Computed values

BaHgGeTe4 (Ama2, #40)
functional: r²SCAN+rVV10
ρ_calc: 5.99 g/cm^3
formation energy with respect to competing phases: 20 meV per atom
cohesive energy of the solid: 3.12 eV per atom

KCuTe2 (P2_1/c, #14)
functional: r2SCAN
ρ_calc: 4.48 g/cm^3
formation energy with respect to competing phases: 59 meV per atom
cohesive energy of the solid: 2.85 eV per atom

Cu6Zn3Ga (P2_1/m, #11)
functional: r2SCAN
ρ_calc: 8.70 g/cm^3
formation energy with respect to competing phases: 17 meV per atom
cohesive energy of the solid: 3.15 eV per atom
total density of states (TDOS) at E_F: 0.26 per eV per atom

zinc perrhenate (ZnRe2O8) (P-3m1, #164)
functional: r²SCAN+rVV10
ρ_calc: 5.54 g/cm^3
formation energy with respect to competing phases: -90 meV per atom
cohesive energy of the solid: 5.42 eV per atom
lab value: ZnRe2O8 (phase not stated): density = 5.46 g/cm³

KPaO3 (Pm-3m)
functional: r2SCAN
ρ_calc: 6.39 g/cm^3
formation energy with respect to competing phases: -63 meV per atom
cohesive energy of the solid: 6.49 eV per atom

Cu2SeCl (I-42d)
functional: r2SCAN
ρ_calc: 4.98 g/cm^3
formation energy with respect to competing phases: 44 meV per atom
cohesive energy of the solid: 3.27 eV per atom
total density of states (TDOS) at E_F: 0.92 per eV per atom

Y20CoSi11 (Amm2, #38)
functional: r2SCAN
ρ_calc: 4.51 g/cm^3
formation energy with respect to competing phases: 21 meV per atom
cohesive energy of the solid: 5.03 eV per atom
total density of states (TDOS) at E_F: 0.46 per eV per atom

CrAs (F-43m)
functional: r2SCAN
ρ_calc: 4.69 g/cm^3
cohesive energy of the solid: 3.18 eV per atom
total density of states (TDOS) at E_F: 0.383 per eV per atom
lab value: CrAs (B31 (MnP type), Pnma): density = 6.81 g/cm³